{"compound": "OsAl intermetallic", "space_group": "#221", "system": "Ru diffusion via vacancies, on Al's site, paired with a vacancy of Al", "method": "optB86b-vdW on r2SCAN geometries", "remark": "the same calculation in r2SCAN missed its lab check; an upper bound", "activation energy of diffusion at a fixed vacancy concentration [eV]": 3.41}